Calculated properties

Calculations on a defect pair of chlorine at the sulfur position and a zinc monovacancy (Cl_S–V_Zn) in zinc-blende ZnS (charge -1, atom: Cl with 3 Zn at 2.44 Å, part of the defect) with r²SCAN ΔSCF (remark: such values missed their lab check, which had only other elements) yield a Cl 2p binding energy minus that of chlorine substituting for sulfur in charge state +1 of -1.04 eV, an initial-state term of ΔE_B(Cl 2p) (reference: Cl on the S site, defect charge +1) of -1.15 eV and a final-state contribution to the Cl 2p core-level shift relative to Cl on the S site in charge state +1 of 0.11 eV.
With r²SCAN ΔSCF, we obtain for Cl on O's site next to Si on Zr's site in monoclinic ZrO2 (P21/c) (charge +1, on the O site with 3 Zr at 2.05 to 2.16 Å, atom: Cl with 1 Si at 2.32 Å, 2 Zr at 2.52 to 2.54 Å and 7 O at 2.71 to 2.96 Å, part of the defect) (remark: such values missed their lab check, which had only other elements) a Cl 2p binding energy minus that of chlorine substituting for oxygen in charge state +1 of -0.26 eV, an initial-state term of ΔE_B(Cl 2p) (reference: Cl on the O site, defect charge +1) of -0.26 eV and a final-state contribution to the Cl 2p core-level shift relative to Cl on the O site in charge state +1 of 0.00 eV.